{"formula": "GdAu2Si2", "sg": "I4/mmm", "case": "(100) surface, 6.3 Å film", "xc": "PBEsol", "average DOS within approximately ±0.2 eV of the Fermi level [states/eV per atom]": 0.738, "spin polarization P close to the Fermi level [%]": -29.92, "largest atomic spin magnetic moment [μ_B]": 6.989}